Computed values

According to hybrid DFT (HSE06), ReVO6 (#5) has an energy of formation of -1.80 eV per atom.
According to DFT (r2SCAN), Cu9Al16 (Fm-3m) has a density of 4.37 g/cm³, an energy above competing phases of 2 meV/atom, a cohesive energy of 3.91 eV/atom and a states at Fermi level of 0.25 per eV per atom.
According to DFT (r2SCAN), In2Se3 (indium sesquiselenide) (#11) has an energy of formation of -0.68 eV per atom. When In2Se3 (phase not stated) is measured, the formation enthalpy is -326.4 kJ/mol, or -0.6766 eV/atom (298.15 K).
According to r2SCAN+D4, TiO2 (Pmmn) has an energy of formation of -3.31 eV per atom. Measurements on TiO2 (TiO2 type) find a formation enthalpy of -945 kJ/mol.
According to DFT (r2SCAN), CsNaPdC2 (Pmm2) has a calculated band gap of 1.04 eV.
According to DD-RSH-CAM, Na2KBP2 (#12) has a calculated band gap of 3.30 eV.
According to PBEsol, from the Fermi surface, Sr3SnGeN2 (P21/m) has a mean plasma frequency of 2.68 eV.
At the DFT (r2SCAN) level, NbHfCAs (#164) shows an energy of formation of -0.96 eV per atom.